Computed values

Crystal  Space group  Case  Method  Remark  Formation energy [eV]
tetragonal InPd₃Sn₄Sr₂  P4̄m2  point defect Va_Sn (q = 0) (site 3 of 3), 30-site supercell, all Δμ = 0 relative to the elemental phases  HSE06 hybrid DFT  doubtful: it includes the strain energy of another functional's geometry  1.11
rhombohedral Cl₆LiNa₂Rh  R3  point defect Va_Na (q = 0) (site 1 of 2), 30-site supercell, all Δμ = 0 relative to the elemental phases  r2SCAN+D3(BJ)-ATM  doubtful: it includes the strain energy of another functional's geometry  4.46
tetragonal CaMnSb₂  P4/nmm  point defect Va_Sb (q = 0) (8-fold site), 32-site supercell, all Δμ = 0 relative to the elemental phases  r2SCAN meta-GGA  not the ground state; doubtful  1.04
triclinic GaIn₅Sb₆  P1  point defect Va_Sb (q = 0) (site 3 of 3), 36-site supercell, all Δμ = 0 relative to the elemental phases  r2SCAN meta-GGA  doubtful  2.66
orthorhombic CGaHf₃  Cmcm  point defect Hfᵢ (q = 0), 30-site supercell, all Δμ = 0 relative to the elemental phases  HSE06 hybrid DFT  doubtful: it includes the strain energy of another functional's geometry  6.22
TeOSe  P21/m  neutral Te vacancy, 24-atom cell, from the pure elements  HSE06+D3(BJ)  doubtful: it includes the strain energy of another functional's geometry  2.89
trigonal Pt₅SSe₈Te  P3m1  point defect Se_Pt (q = 0) (site 1 of 5), 45-site supercell, all Δμ = 0 relative to the elemental phases  rVV10  -  1.51
BaCuO2  P3121  neutral O interstitial, 36-atom cell, from the pure elements  r2SCAN meta-GGA  -  -1.72
monoclinic AlGaIn₆N₈  Pm  point defect Va_N (q = 0) (site 7 of 8), 32-site supercell, all Δμ = 0 relative to the elemental phases  PET-OMat-S (machine-learned potential)  -  2.35
double perovskite La₂LiO₆Ru  -  point defect Va_La (q = 0), 40-site supercell, all Δμ = 0 relative to the elemental phases  r2SCAN meta-GGA  not the ground state  11.68
Rb2Cd2SSe2  C2/m  neutral S-on-Se antisite, 28-atom cell, from the pure elements  r2SCAN+rVV10  doubtful: it includes the strain energy of another functional's geometry  -0.05
cubic HfMgNi₄  F4̄3m  point defect Va_Hf (q = 0), 24-site supercell, all Δμ = 0 relative to the elemental phases  r2SCAN meta-GGA  -  2.99